Calculations on the (110) facet of half-Heusler ScNiSb (10.7 Å film) with DFT-HSE06 yield an ionization potential of 4.0 eV. With DFT-HSE06, we obtain for a (10-10) thin film of gallium fluoride (about 7 Å thick) an electron affinity of 4.9 eV.